Within PBEsol on r2SCAN+rVV10 geometries, a free-standing (101) film of 6 cation layers cut from tetragonal (P42/nmc) HfO2 (indexed on a 3.6 × 3.6 × 5.2 Å cell, bare, doped with 1 Al for Hf and 1 interstitial H per 45 Å² cell, dopants in the middle layers) (remark: not checked against measurements; the doped film is only metastable) is found to have an E_sol (from α-Al2O3 and H₂O, releasing m-HfO₂) of 1.006 eV per Al and a size of the change in the vacuum-level discontinuity caused by doping of 0.05 eV.